| compound | case | method | remark | core-level O 1s binding energy (from the Fermi level, calibrated to one measured line) [eV] |
|---|---|---|---|---|
| TaN(001)/amorphous SiO2/TaN(001) with an excess of 4.0 O atoms nm⁻² | O atom (bonded to 2 Si at 1.61 to 1.63 Å with an angle of 146°; 5.3 Å into the amorphous SiO2 from the electrode's outer plane) in a stack | LAK ΔSCF on r2SCAN geometries | atoms' shifts narrowly missed their lab check; one small model of the interface; the oxide's binding energies are probably too high | 532.82 |